{"formula": "La2ScIr4Sb3", "sg": "C222", "case": "Pd substituting for Ir (site 1 of 3), 1 in 12", "xc": "r²SCAN", "N(E) within ~0.4 eV of EF [states/eV per atom]": 0.598}
{"formula": "ScIrCoIn", "sg": "F-43m", "xc": "vdW-DF", "N(E) within ~0.2 eV of EF [states/eV per atom]": 0.416, "average vF [10⁵ m/s]": 2.958}
{"formula": "enargite Cu3AsS4", "case": "Te_{Cu} defect (site 2 of 2), 1 in 12", "xc": "HSE06", "N(E) within ~0.4 eV of EF [states/eV per atom]": 0.155}
{"formula": "Sr3In2As4 (strontium indium arsenide)", "sg": "C2/m", "case": "(010) facet, 8.7 Å film", "xc": "r²SCAN", "calculated Eg [eV]": 0.84}
{"formula": "Ca2Ta2O7 (calcium tantalum oxide)", "sg": "C2/m", "xc": "HSE06", "lattice constant a [Å]": 6.680, "b lattice parameter [Å]": 9.749, "length of lattice vector c [Å]": 5.535}
{"formula": "ScPtAg intermetallic", "sg": "P21/m", "xc": "HSE06", "volume [A^3/atom]": 18.1}
{"formula": "RuNi4Ga5 intermetallic", "sg": "P4/mmm", "case": "(110) facet, 4.2 Å film", "xc": "r²SCAN", "WF [eV]": 4.84}
{"formula": "AgSbS2", "sg": "P2/c", "xc": "HSE06", "lattice constant a [Å]": 5.647, "b lattice parameter [Å]": 5.788, "length of lattice vector c [Å]": 12.19, "mass per unit volume [g/cc]": 5.436, "nearest-neighbor distance averaged over all atoms [Å]": 2.500, "conventional unit-cell parameter β [degrees]": 115.7, "lab value": "AgSbS2 (miargyrite, C2/c): density = 5.2 g/cm³"}
{"formula": "Pt9Cu3B5 (platinum copper boride)", "sg": "P-62m", "xc": "r²SCAN", "N(E) within ~0.4 eV of EF [states/eV per atom]": 0.257}
{"formula": "Hf2CrRh intermetallic", "sg": "P4/mmm", "case": "(110) facet, 4.5 Å film", "xc": "r²SCAN", "nearest-neighbor distance averaged over all atoms [Å]": 2.669, "film thickness measured between the outermost atomic centers [Å]": 2.353, "min. internuclear distance [Å]": 2.657}
{"formula": "Pd3Au12In", "sg": "P4/mmm", "case": "Ni substituting for Pd (site 1 of 2), 1 in 6", "xc": "r2SCAN+rVV10", "N(E) within ~0.4 eV of EF [states/eV per atom]": 0.379}
{"formula": "ScZnSn", "sg": "Pnma", "xc": "HSE06", "N(E) within ~0.4 eV of EF [states/eV per atom]": 0.419}
{"formula": "ZrIr2 intermetallic", "sg": "I41/amd", "case": "Ta_{Zr} defect, 1 in 8", "xc": "vdW-DF3-opt2", "N(E) within ~0.4 eV of EF [states/eV per atom]": 0.567}
{"formula": "BaGa4", "sg": "I4/mmm", "case": "Ca substituting for Ba, 1 in 5", "xc": "r²SCAN", "lattice constant a [Å]": 4.522, "length of lattice vector c [Å]": 10.71, "average nearest-neighbor distance at the 16-coordinate dopant site [Å]": 3.447, "volume change per atom [%]": -2.122}
{"formula": "Y3Ru2Zn", "sg": "P4/mmm", "case": "(110) surface, 4.8 Å film", "xc": "r²SCAN", "remark": "doubtful", "N(E) within ~0.2 eV of EF [states/eV per atom]": 0.992}
{"formula": "KInSbH", "sg": "R3m", "case": "(11-20) facet, 11.3 Å film", "xc": "HISS", "remark": "doubtful: it includes the strain energy of another functional's geometry", "surface formation energy [J m⁻²]": 0.42}